DFT results

[MACE-MPA-0 (machine-learned potential)] Ca2MgPd4Al3 (P-4m2, tetragonal): energy of formation = -0.76 eV per atom
[optB88-vdW] SrCuSn2Ge (I4mm, tetragonal) (remark: doubtful: it includes the strain energy of another functional's geometry): energy of formation = -0.34 eV per atom